Q: What does TASK give for a C dangling bond (backed by three Si) near the interface of nitrided SiO2 on the polar faces of 4H-SiC (1.0 Å into the 4H-SiC from interface 2, the C face, (000-1), of 4H-SiC against nitrided SiO2) (remark: one site in one model; shallow levels aren't counted)?
A: The favored charge state with the Fermi energy at the 4H-SiC VBM is 0.00 e and the stable charge q for a Fermi energy at the 4H-SiC conduction-band edge is -1 e.

Task: estimate the r2SCAN meta-GGA result for a near-interface V_O at the 4H-SiC(0001)/Al2O3 interface (4.3 Å into the amorphous Al2O3 from interface 2, the C face, (000-1), of 4H-SiC against Al2O3, at a site bonded to 3 Al) (remark: one site in one model; shallow levels aren't counted; a lower structure may be missing).
Answer: favored charge state with the Fermi energy at the 4H-SiC VBM 2 e and stable charge q for a Fermi energy at the 4H-SiC conduction-band edge 0.00 e